DFT results

## LaCo9Si4 in I4/mcm
r2SCAN results
states at the Fermi level: 0.39 per eV per atom

## CaNi6As4 in P-6m2
r2SCAN results
states at the Fermi level: 0.51 per eV per atom

## ZrNiP2 in Pnma
r2SCAN results
states at the Fermi level: 0.42 per eV per atom

## Ca3NiSn4 in Pmmn
r2SCAN results
states at the Fermi level: 0.52 per eV per atom